La₃SeS₂ in Immm, #71 by PW91 (remark: doubtful: it includes the strain energy of another functional's geometry) -> alloy formation enthalpy from the Fm3̄m parent compounds LaS and LaSe 8.410 meV atom⁻¹